DFT results

We ran PBE0-D3(BJ)//ωB97X-D3(BJ) on cleavage of the IrBr2–Cl bond in gas-phase IrClBr2 (remark: not checked against measurements) and found that its bond dissociation energy at 0 K is 2.64 eV.
We ran B2GP-PLYP-D3(BJ)//ωB97X-D3(BJ) on the gas-phase dissociation AuMe3 → AuMe2 + CH3 (remark: not checked against measurements) and found that its bond dissociation energy at 0 K is 1.70 eV.
We ran r²SCAN-D4//ωB97X-D3(BJ) on the gas-phase dissociation InMe3(py) → InMe3 + pyridine (py: pyridine) (remark: not checked against measurements) and found that its bond dissociation energy at 0 K is 0.75 eV.
When the gas-phase dissociation IrH(PF3)3 → IrH(PF3)2 + PF3 is calculated with ωB97M-V//ωB97X-D3(BJ) (remark: not checked against measurements), the bond dissociation energy at 0 K is 2.15 eV.
We ran CCSD(T)//ωB97X-D3(BJ) on the gas-phase dissociation GaCl(OEt) → GaCl + OEt (remark: not checked against measurements; a structure keeps a stray imaginary mode) and found that its bond dissociation energy at 0 K is 1.51 eV.
We ran PBE0-D3(BJ)//ωB97X-D3(BJ) on the gas-phase dissociation CH2C≡CH → C2H + CH2 (parent molecule: propargyl radical) (remark: not checked against measurements) and found that its bond dissociation energy at 0 K is 6.44 eV.
When cleavage of the GeH2(NCO)–H bond in gas-phase GeH3(NCO) is calculated with PBE0-D3(BJ)//ωB97X-D3(BJ) (remark: not checked against measurements), the bond dissociation energy at 0 K is 3.38 eV.
When cleavage of the CH3–O bond in gas-phase OCH3 (parent molecule: methoxy radical) is calculated with PBE0-D3(BJ)//ωB97X-D3(BJ) (remark: not checked against measurements), the bond dissociation energy at 0 K is 3.92 eV.
When the gas-phase dissociation WH3 → WH2 + H is calculated with ωB97M-V//ωB97X-D3(BJ) (remark: not checked against measurements), the bond dissociation energy at 0 K is 2.93 eV.
When cleavage of the RuOI–I bond in gas-phase RuOI2 is calculated with r²SCAN-D4//ωB97X-D3(BJ) (remark: not checked against measurements; a ground state's spin is unsure), the bond dissociation energy at 0 K is 2.54 eV.
When the gas-phase dissociation AlHMeCl → AlHMe + Cl is calculated with B2GP-PLYP-D3(BJ)//ωB97X-D3(BJ) (remark: not checked against measurements), the bond dissociation energy at 0 K is 5.16 eV.
When the gas-phase dissociation Nb(vinyl)F4 → NbF4 + C2H3 is calculated with r²SCAN-D4//ωB97X-D3(BJ) (remark: not checked against measurements), the bond dissociation energy at 0 K is 2.71 eV.
When the loss of OH from PH(OH) to give PH in the gas phase is calculated with CCSD(T)//ωB97X-D3(BJ) (remark: not checked against measurements), the bond dissociation energy at 0 K is 3.74 eV.
When the gas-phase dissociation MoCp(allyl)(CO) → Mo(allyl)(CO) + Cp is calculated with PBE0-D3(BJ)//ωB97X-D3(BJ) (remark: not checked against measurements; a ground state's spin is unsure), the bond dissociation energy at 0 K is 4.42 eV.
We ran CCSD(T)//ωB97X-D3(BJ) on the gas-phase dissociation AsHPh → AsH + Ph (remark: not checked against measurements) and found that its bond dissociation energy at 0 K is 3.04 eV.
When the gas-phase dissociation n-C4H10 → nBu + H (parent molecule: butane) is calculated with CCSD(T)//ωB97X-D3(BJ) (remark: not checked against measurements), the bond dissociation energy at 0 K is 4.29 eV.